When Pb6GeSn5 (P3m1) is calculated with LDA (remark: doubtful: it includes the strain energy of another functional's geometry), the formation energy is 0.23 eV/atom.
We ran PET-MAD-S 1.6 (machine-learned potential) on the mercury gallium tin arsenide HgGa2SnAs4 (I-42m) and found that its volume is 25.6 Å³/atom.
When Al2Te5 (Cc) (on the lattice of In2Te5) is calculated with HSE06+D3(BJ), the calculated smallest direct gap is 1.488 eV.
When Ge2Sn7C (R3m) is calculated with HSEsol, the density of states within about 0.2 eV of the Fermi level is 0.109 states/eV per atom.
When La3AlC (Pm-3m) is calculated with r2SCAN, the lowest optical phonon at the zone centre (negative if imaginary) is -257.1 cm⁻¹.
We ran r2SCAN on D03 Fe3Ge (+2% biaxial strain in the (110) plane) (remark: without LO-TO splitting) and found that its highest zone-center phonon is 294 cm-1.
We ran LDA on the Cr-Ru-Sn compound CrRu2Sn (R-3m) and found that its calculated band gap is 0.00 eV.
When AlGa2NP2 (P3m1) (+3% biaxial strain in the (0001) plane) is calculated with TM (remark: doubtful: the cell isn't fully relaxed), the volume is 17.9 Å³/atom.
We ran r2SCAN on Al2In2P3Sb (Cm) and found that its hole mass (harmonic mean over directions) is 0.229 m_e.
When the Sc-W compound ScW (P4/nmm) is calculated with HSE06, the calculated band gap is 0.00 eV.
When AlGa4N3Sb2 (R3m) is calculated with r2SCAN, the density is 5.851 g/cm³, the mean distance to the nearest neighbour is 2.188 Å, the lattice constant a is 3.146 Å, the lattice constant c is 58.73 Å and the mean distance from the N site to its 4 nearest neighbours is 1.932 Å.
When ordered GeSe0.8Te0.2 (I4/mmm) is calculated with PET-MAD-S 1.6 (machine-learned potential) (remark: without LO-TO splitting), the highest zone-center phonon is 169 cm-1.